## Ru(CH3C(O)CHC(CH2)O)(acac)* → Ru(acac)* + CH3C(O)CHC(CH2)O* on the Ru(10-15) surface, acac: acetylacetonate
harmonic transition-state theory on rev-vdW-DF2 results
remark: this method missed its lab check on barriers
log10(kf/s⁻¹) at 200 °C: 2.8
log10(kf/s⁻¹) at 300 °C: 4.7
log10(kf/s⁻¹) at 400 °C: 6.1
log₁₀(k_−1/s⁻¹), reverse step, per site with θ = 1 for each reacting adsorbate, T = 300 °C: 2.8

## loss of the acac ligand from Al(acac)(CH3)* yielding Al(CH3)* + acac* on the Al/Co termination of CoAl(110), acac: acetylacetonate
harmonic transition-state theory on r²SCAN+rVV10//rev-vdW-DF2 results
remark: the same calculation in rev-vdW-DF2 missed its lab check on barriers; the program warned about an electronic state; the saddle has no imaginary mode on a rigid slab; DFT didn't follow the whole path; the slab's lower magnetic state isn't used
log10(kf/s⁻¹) at 200 °C: 4.6
log10(kf/s⁻¹) at 300 °C: 6.2
log10(kf/s⁻¹) at 400 °C: 7.3